DFT results

r2SCAN+rVV10 predicts that the polar Pca2₁ phase of ZrO2 with 3.12 cat.% La and 3.12 cat.% V (stress-free, one quasi-random Zr30LaVO64 cell, uniform polarization reversal through the tetragonal structure) has a mean anion displacement relative to the cations of 0.519 Å and a Z* of an anion averaged over its travel of -1.95 e.